Computed values

formula; symmetry; theory; B_0 [GPa]
YIn2N3; Cmc21; r²SCAN; 130
Mg₃NiSi₂O₈; R-3m, No. 166; r2SCAN+U; 200